First-principles data

compound & space group & case & functional & remark & result \\
\hline
orthorhombic titanium monosilicide & Pnma & freestanding 1.25 nm (001) film, 20-atomic-layer slab, Si/Ti termination on both sides, each cut 1.13 Å above the adjacent Si/Ti layer & PBEsol on rescaled r²SCAN geometries & not checked against measurements & energy per atom relative to the bulk crystal at 0 K 0.316 eV atom⁻¹; excess energy per unit nominal surface area at 0 K 2.17 J m-2 \\
single Rh atom on freestanding monolayer 1H-MoS2 with a top-and-bottom S pair both substituted by O & - & at the saddle point for penetration through the sheet & r²SCAN+rVV10 & - & deformation energy of the sheet 7.05 eV \\
(0001)-oriented β-Si3N4 covered by NH2 and NH species at respective areal densities of 6.0 and 6.0 per nm² & - & etch step (*N)2(*NH)SiF + H2O(g) → (*N)2SiF(OH)···*NH2 (H2O adding across the Si-N back bond (to *NH); biaxially strained by +4%), 1.62 nm² slab model & HSE06-D3(BJ)//r²SCAN+rVV10 with a ωB97M-V cluster correction & r2SCAN+rVV10 missed its lab check on barriers & activation energy from the adsorbed state 1.63 eV; relative TS energy (separated reactants = 0) 1.22 eV; Ea (reverse) 0.70 eV \\
HCHO(ads) on the mixed Ni–Si termination of NiSi(010) (unit cell edges b < a < c) & - & - & RPBE//rev-vdW-DF2 & the same calculation in rev-vdW-DF2 missed its lab check & adsorption energy E_ads (negative = bound) -1.70 eV; formation energy relative to CH4(g), H2O(g) and H2(g) 0.67 eV \\
dissociation of adsorbed CH3CHO into adsorbed CH3CO and H on Mo(110) & - & - & rev-vdW-DF2 & - & carbon-hydrogen distance in the activated complex (bond being broken) 1.57 Å; magnitude of the TS imaginary frequency with the slab atoms held fixed 917 cm^-1; q_Bader(ads) at the TS -1.08 e; ZPE correction to the forward barrier -0.13 eV \\
gas-phase reaction CH3CH(CH3)NCHCHNH → CH3CHNCHCHNH + CH3 & - & - & CCSD(T)//PBE0-D3(BJ) & - & heat of reaction, ΔH, at 298 K 303.0 kJ mol⁻¹ \\
the gas-phase dissociative ionization e⁻ + MoCp2(OMe) → MoCp2⁺ + OCH3 + 2 e⁻ & - & - & r²SCAN-D4//ωB97X-D3(BJ) & not checked against measurements & Eth (thermochemical, 0 K) 8.50 eV \\
m-zirconium oxide & - & Rh substitutional on Zr (RhZr), charge -1, atom: O with 1 Rh at 1.99 Å and 2 Zr at 2.05 to 2.09 Å, 2.0 Å from the defect & r²SCAN ΔSCF & such values missed their lab check & oxygen 1s core-electron binding energy minus its value at the same site in the defect-free lattice 0.10 eV; O 1s binding energy minus its site-averaged value in the defect-free lattice -0.12 eV; O 1s initial-state CLS vs. the equivalent site in defect-free bulk 0.34 eV; final-state relaxation contribution to the O 1s BE shift from the perfect-lattice value at the same site -0.24 eV \\
amorphous InGaZnO4 generated with a cooling rate of 270 K/ps & - & Ga atom (neighbours O at 1.80, 1.83 and 1.90 Å; nearest metal In at 2.95 Å; 1.83 Å from the defect) with the most spin in its sphere at an O vacancy (charge +1; the missing O was bonded to 2 In and 1 Ga; nearest metals Ga at 1.8 Å, In at 2.0 Å, In at 2.5 Å, Ga at 3.5 Å and In at 3.5 Å) & HSE06 on r²SCAN geometries & not checked against measurements; a learned potential made the glass; this method's Ga and In couplings were 30 to 70% too small in two measured radicals; the isotropic part lacks core polarization; this form is never the stable one in HSE06 & ⁶⁹Ga isotropic hyperfine coupling constant 2190 MHz; principal ⁶⁹Ga hyperfine coupling constant of smallest magnitude 2116 MHz; ⁶⁹Ga hyperfine coupling Ayy (intermediate-magnitude principal value) 2119 MHz; largest-magnitude ⁶⁹Ga A-tensor principal component 2337 MHz \\
gas-phase reaction GeF2(OH)2 → GeF(OH)2 + F & - & - & PBE0-D3(BJ) & - & initial-state Ge-F bond length for the ligand that is lost 1.711 Å; total Wiberg-Mayer bond order to the leaving ligand 0.66; relaxed force constant (1/compliance constant) of the scissile bond 468 N/m; Bader charge of the leaving ligand in the reactant -0.72 e; unrelaxed electronic dissociation energy 528 kJ mol⁻¹ \\
RuCl2(CO)2* on Cl-precovered Ru(0001), 5.9 Cl nm⁻² & - & lateral cell area: 1.02 nm² & rev-vdW-DF2 & - & d_min(Ru_ads-Ru_surf) 2.64 Å; d_min(Cl–Ru), adsorbate Cl to surface Ru 2.39 Å; r(Ru–C) within the adsorbate 1.85 Å; r(C–O) within the adsorbate 1.16 Å; r(Ru–Cl) within the adsorbate 2.45 Å \\
gas-phase reaction InH2(iPr) → InH3 + propene & - & - & transition-state theory on ωB97M(2)//PBE0-D3(BJ) & not checked against measurements & decadic logarithm of k∞ in s⁻¹ at a temperature of 200 °C -3.6; decadic logarithm of k∞ in s⁻¹ at a temperature of 300 °C -0.7; decadic logarithm of k∞ in s⁻¹ at a temperature of 400 °C 1.3 \\
low-cristobalite SiO2 (101) facet terminated by single silanols at 4.9/nm² & - & surface O atom (bonded to H and Si, and to Hf of the adsorbate; level with the adsorbate-free surface's top heavy atom) beside the adsorbed product of the step O-HfCl3* + H2O → O-HfCl2(OH)* + HCl (earlier: HfCl4 binds at O-H and loses Cl as HCl), coverage = 0.61/nm2 & r²SCAN on r²SCAN+rVV10 geometries & the product may have lower forms & Bader charge on O in the ground state -1.44 e; Bader charge of O with the core hole (hole charge included) -0.85 e \\
the reaction Ta(NH3)Cl3* → TaCl3* + NH3* on N-terminated ε-TaN(10-11) & - & - & harmonic transition-state theory on optB88-vdW//rev-vdW-DF2 & the same calculation in rev-vdW-DF2 missed its lab check on barriers & log₁₀ of the forward rate constant kf (s⁻¹) at 200 °C 3.2; log₁₀ of the forward rate constant kf (s⁻¹) at 300 °C 4.9; log₁₀ of the forward rate constant kf (s⁻¹) at 400 °C 6.1; log10 of the reverse rate coefficient in s⁻¹ per surface site at 300 °C, for unit coverages of the reacting species -0.1 \\
Ir(EtCp)(chd) adsorbed on Ir(211) & - & chd: 1,3-cyclohexadiene & r²SCAN+rVV10//rev-vdW-DF2 & the same calculation in rev-vdW-DF2 missed its lab check & adsorption energy E_ads (negative = bound) -5.69 eV; energy of formation from Ir(s), CH4(g) and H2(g) 10.21 eV \\
CHC* → CH* + C* on Al/Sc-terminated Al3Sc(111) & - & - & optB88-vdW//rev-vdW-DF2 & the same calculation in rev-vdW-DF2 missed its lab check & activation energy from the adsorbed reactant 1.06 eV \\